DFT results

formula  space group  system  method  result  observed
ZnO  F-43m, #216  -  PET-OMAD-S+D3(BJ) (machine-learned potential)  modulus of rigidity (Hill average) 36.25 GPa; E<sub>VRH</sub> 100.6 GPa; elastic stiffness coefficient c<sub>11</sub> 173.4 GPa; elastic stiffness coefficient c<sub>12</sub> 136.9 GPa; elastic stiffness coefficient c<sub>44</sub> 57.25 GPa  ZnO (wurtzite, P63mc): shear modulus = 46 GPa (Voigt average from measured single-crystal stiffnesses), Young's modulus = 124 GPa (Voigt average from measured single-crystal stiffnesses)
ZrMoN2  P-6m2  -0.75% biaxial strain in the (0001) plane  r²SCAN+rVV10  calculated energy gap 0.0 eV  -